Computed values

When Rb2KCu3P2 in R-3m, no. 166 is calculated with GGA-PBEsol, the mean atomic volume is 24.3 A^3/atom.
We ran GGA-PBEsol on Si(Ge) (site 1 of 2) in germanium disulphide (GeS2) in Fdd2, no. 43 (site fraction 1/12) and found that its substitution energy E_sub is -0.96 eV.
We ran HSE on neutral Ga(As) in Ga4N2PAs in Pm, no. 6 (vs. pure elements, 32 atoms/cell) (remark: doubtful: it includes the strain energy of another functional's geometry) and found that its formation enthalpy is 1.47 eV.
We ran SCAN0 on In substituting for Si in Li4Ca2MgSi2N6 in C2/m (1 in 4) and found that its calculated largest E_g near the Fermi energy is 3.247 eV, its calculated ε(lowest unoccupied) − ε(highest occupied) is 1.054 eV, its net spin magnetic moment per cell is 1 μ_B and its highest spin magnetic moment among all atomic sites is 0.426 μ_B.
When neutral V(O) (next to 1 Hf and 2 Nb) in HfNb2TiO8 in C2, no. 5 (36-atom simulation cell) is calculated with r²SCAN, the average nearest-neighbor outward relaxation at the defect site is -0.036 Å and the largest atomic shift in the host crystal is 0.104 Å.
When neutral V(Cl) in caesium manganese chloride (CsMnCl3) in Pm-3m, no. 221 (vs. pure elements, 40 atoms/cell) is calculated with PET-OMat-S (machine-learned potential), the formation enthalpy is 3.12 eV.
We ran r2SCAN+D3(BJ) on the (010) surface of Mg6InGa5 in C2/m (19.3 Å film) and found that its calculated electronic band gap is 0.00 eV.
We ran SOGGA on a CaPtZn3(110) slab in Cmcm, no. 63 (15.4 Å thick) and found that its workfunction is 3.94 eV.
We ran HSE on a β-NaFeO2-type lithium indium disulfide(100) slab (6.9 Å thick) and found that its E_vac − E_CBM is 3.76 eV.
We ran HSE on Ag3TeSe3Cl in R3m, no. 160 and found that its length of lattice vector a is 8.172 Å, its lattice parameter c is 11.95 Å, its D_calc is 5.217 g/cm³, its mean nearest-neighbour (NN) spacing is 2.578 Å and its average distance between Cl and its 3 nearest neighbours is 2.646 Å.
When As(S) (site 6 of 8) in CdZn7S8 in Pm, no. 6 (site fraction 1/16) is calculated with DD-PBE0 (remark: doubtful: differences from other cells or methods may come from unequal k-meshes, smearings or other settings), the calculated largest E_g near the Fermi energy is 1.338 eV.
When a Cd4HgSe5(100) slab in I-4m2, no. 119 (4.3 Å thick) is calculated with HSE, the calculated electronic band gap is 2.44 eV.
When PdSnF6 in R-3m, no. 166 is calculated with PBEsol+DMFT, the max. long-lived d moment (PM state) is 0.023 μ_B and the largest instantaneous d-shell moment m_inst is 1.018 μ_B.
We ran PET-OMat-S (machine-learned potential) on C(B) (site 2 of 2) in Co5NiB2 in Pmn2_1, no. 31 (site fraction 1/8) and found that its substitution energy E_sub is 1.20 eV.
We ran r²SCAN on Hf12IrPt3 in Fm-3, no. 202 and found that its D_calc is 15.72 g/cm³, its mean nearest-neighbour (NN) spacing is 2.757 Å, its length of lattice vector a is 10.72 Å, its average distance between Pt and its 12 nearest neighbours is 3.003 Å and its average distance between Ir and its 12 nearest neighbours is 2.979 Å.
We ran HSE on a neutral Sc vacancy (site 2 of 3) in Sc5AsSe4 in Immm (30-atom cell) and found that its electronic DOS in a window of about ±0.4 eV centered on the Fermi energy is 0.393 states/eV per atom.